La2 Pt1 (C2/m, No. 12) was studied in DFT-r2SCAN, where its field gradient Vzz (Pt) equals -15.1 ×10²¹ V/m² and its field gradient's asymmetry (Pt) equals 0.74.
Holes in BiSb3Te6 (R-3m) was studied in HSE06 + SOC, where its Seebeck coefficient at 600 K (doping 1e+21 per cm³) equals 55 μV/K.
La6RuPt2 (P21/c) was studied in DFT-r2SCAN, where its field gradient Vzz (Pt) equals -20.1 ×10²¹ V/m² and its field gradient's asymmetry (Pt) equals 0.14.
Sm5Ga3 (P4/ncc) was studied in DFT-r2SCAN, where its energy above hull equals 2 meV/atom.
RbOsCl2F6 (Pmmn) was studied in r2SCAN+rVV10, where its quadrupole coupling size (Os) equals 31.7 MHz and its highest NQR line (Os) equals 18.0 MHz.
Within r2SCAN+U+rVV10, K2Co(CO3)2·4H2O (P2_1/c, No. 14) (300 K) is found to have a lattice thermal conductivity of 1.3 W/(m K), an isotopically pure lattice thermal conductivity of 1.3 W/(m K), a lattice thermal diffusivity of 0.59 mm²/s and a heat capacity weighted anharmonic linewidth percent of frequency of 4.7.
Within DFT-HSE06, Ce3 Na3 S8 Ti1 (R-3m, No. 166) is found to have a calculated least direct gap of 2.14 eV.
Within r2SCAN+rVV10, Br12 Mo1 Tl6 (P-1, No. 2) is found to have a net magnetic moment of 0.0 μB/atom.
The 193Ir Mössbauer spectrum of Ir1 W1 Zn1 (P4/nmm, No. 129) was studied in DFT-r2SCAN, where its quadrupole splitting (Ir) equals 1.16 mm/s, its field gradient Vzz (Ir) equals 7.50 ×10²¹ V/m² and its field gradient's asymmetry (Ir) equals 0.00.
A native tin interstitial in dicalcium stannate (Ca2SnO4) (Pbam, No. 55) (at the chemical potential limit most favorable to the defect) was studied in r2SCAN with HSE06 band edges (remark: further charges may be stable), where its formation energy with Fermi level at valence band top (charge +2) equals -0.64 eV.
Within r2SCAN + SOC, holes in cesium tetrachloroaurate(III) (CsAuCl4) (C2/c, No. 15) is found to have a highest power factor over relaxation time (600 K) of 18 ×10¹⁰ W/(m K² s).
Within r2SCAN with HSE06's shift, Ge39Sb28Te33 glass (at.%) (remark: a learned potential made the glass; this method failed a lab check: Tauc gap, between like materials) is found to have a calculated Tauc gap of 0.297 eV.
A tungsten atom occupying a niobium lattice site in Ba2 Nb1 O6 Tm1 (Fm-3m, No. 225) was studied in r2SCAN with HSE06 band edges (remark: further charges may be stable), where its emission width at 300 K (hole capture at charge 0) equals 0.67 eV.
O7 Sb1 Y3 (Cmcm, No. 63) was studied in DFT-r2SCAN, where its hole polaron mass equals 5.7 m_e.
The 193Ir Mössbauer spectrum of Cu1 Ir3 Y2 (R-3m, No. 166) was studied in DFT-r2SCAN, where its quadrupole splitting (Ir) equals -3.97 mm/s, its field gradient Vzz (Ir) equals -23.8 ×10²¹ V/m² and its field gradient's asymmetry (Ir) equals 0.71.
Within DFT-r2SCAN, the 197Au Mössbauer spectrum of Au1 Mg3 Pt2 (P4/mmm, No. 123) is found to have a quadrupole splitting (Au) of 0.95 mm/s, a field gradient Vzz (Au) of 9.00 ×10²¹ V/m² and a field gradient's asymmetry (Au) of 0.00.